H-terminated Si(110) (one H per surface Si atom), band of the antisymmetric C-H stretch of CH3 bonded to Si (6 modes per cell) at the reacting site after the step Si-H* + SiMe3(NMe2) → Si-SiMe3* + HNMe2, lateral cell size 1.3 nm²
functional: r2SCAN+rVV10
remark: the product may have lower forms
intensity-weighted ⟨ν̃_harm⟩: 3097 cm-1
ν_anh (Morse estimate): 2970 cm-1
harmonic wavenumber with deuterium substituted for hydrogen: 2289 cm-1

amorphous SiO2 surface with 4.1 OH groups per nm², band of the Si-O stretch of OH bonded to Si (mixed with the motion of the slab's own bonds; 3 modes per cell) at the reacting site before the step O-H* + SiH3(NiPr2) → O-SiH3* + HNiPr2, lateral cell size 1.5 nm²
functional: r2SCAN+rVV10
remark: such values missed their lab check in r2SCAN+rVV10; one small patch, and a learned potential made the glass
intensity-weighted ⟨ν̃_harm⟩: 963 cm-1
harmonic wavenumber with deuterium substituted for hydrogen: 950 cm-1